First-principles data

HfO2 [Pca21], W substituting for Hf, overall spin moment 1 μB when the defect charge is -3, 0 μB when it is -4 by HISS (remark: this method missed its lab check) -> ε(-3/-4) − Ev 6.30 eV, Ec − ε(-3/-4) 0.67 eV
4H-SiC, complex formed by B substituting for C and Be substituting for Si, lowest-energy configuration for each charge state by HSE06 (remark: not checked against measurements) -> ε(-1/-2) − Ev 2.12 eV, pressure dependence of the (-1/-2) level above EV, d(ET − EV)/dP 0 meV/GPa, pressure coefficient of EC − ε(-1/-2) 3 meV/GPa
AlN, Al antisite on the N site, overall spin moment 3 μB when the defect charge is +1, 2 μB when it is 0 by HSE06 -> ε(+1/0) − Ev 3.52 eV, Ec − ε(+1/0) 2.07 eV
ordered Hf0.5Zr0.5O2 [P21], Cd substituting for Zr, alloy with ordered site occupancies by DD-RSH-CAM -> ε(0/-2) − Ev 1.88 eV, Ec − ε(0/-2) 4.84 eV
alpha-Al2O3 [R-3c], complex formed by Y substituting for Al and a vacancy on the O sublattice, overall spin moment 0 μB when the defect charge is 0, 1 μB when it is -1 by r2SCAN (remark: this method missed its lab check) -> ε(0/-1) − Ev 6.08 eV, Ec − ε(0/-1) 1.07 eV
GaN, complex formed by F in an interstitial position and H in an interstitial position, total magnetic moment 1 μB for q = +1 and 0 μB for q = 0, metastable configuration at q = 0 by HSE06 (remark: the same atoms are lower as another defect) -> ε(+1/0) − Ev 0.31 eV, Ec − ε(+1/0) 2.90 eV